r²SCAN run on LiTaIrAl in F-43m, no. 216, +1.5% isotropic strain within the (001) plane finished: strain energy = 5.566 meV per atom, mean biaxial stress (tension positive) = 4.101 GPa
PET-MAD-S 1.6 (machine-learned potential) run on Ga2S2Te in Cc, no. 9, under uniaxial strain of -3% in the [100] direction finished: strain energy = 4.257 meV per atom, σ_uniaxial (tensile > 0) = -1.875 GPa
LDA run on SrO2 in Immm, no. 71, under uniaxial strain of +2% in the [100] direction finished: strain energy = 1.684 meV per atom, σ_uniaxial (tensile > 0) = 1.908 GPa
LDA run on In2GaN3 in P-3m1, +0.75% uniaxial strain along [0001] finished: strain energy = 0.602 meV per atom, σ_uniaxial (tensile > 0) = 2.768 GPa
GGA-PBEsol run on ordered PtSe0.5S0.5 in Fmmm, no. 69, under uniaxial strain of -0.75% in the [100] direction finished: strain energy = 0.447 meV per atom, σ_uniaxial (tensile > 0) = -0.964 GPa
WC run on zinc-blende GaN in F-43m, +2.25% uniaxial strain along [111], other dimensions held finished: strain energy = 6.852 meV per atom, σ_uniaxial (tensile > 0) = 8.419 GPa
PET-OMAD-S (machine-learned potential) run on Hg3ZnSeTe3 in Pmm2, no. 25, +2.4% biaxial strain parallel to (001), zero out-of-plane strain finished: strain energy = 9.972 meV per atom, mean biaxial stress (tension positive) = 2.014 GPa
r²SCAN run on SnSi5 in P3m1, +1.5% biaxial strain in the (0001) plane finished: strain energy = 5.889 meV per atom, mean biaxial stress (tension positive) = 2.754 GPa
MACE-MPA-0 (machine-learned potential) run on Hf3TiIn in Imm2, no. 44, under uniaxial strain of +2% in the [100] direction finished: strain energy = 1.730 meV per atom, σ_uniaxial (tensile > 0) = 1.222 GPa
MACE-MPA-0 (machine-learned potential) run on TiPt6Pd in P4/mmm, no. 123, +2% biaxial strain parallel to (001), zero out-of-plane strain finished: strain energy = 17.66 meV per atom, mean biaxial stress (tension positive) = 8.663 GPa
GGA-PBEsol run on Cs2NaInI4 in P2/m, no. 10, +3% biaxial strain parallel to (001), zero out-of-plane strain finished: strain energy = 6.529 meV per atom, mean biaxial stress (tension positive) = 0.720 GPa
GGA-PBEsol run on Cu4Hg2SiGeS8 in Pm, no. 6, under uniaxial strain of -1% in the [100] direction finished: strain energy = 0.745 meV per atom, σ_uniaxial (tensile > 0) = -1.250 GPa
LDA run on In3Al2P3Sb2 in R3m, no. 160, under +0.75% shear between [11-20] and [0001] finished: strain energy = 0.124 meV per atom, shear stress τ = 0.203 GPa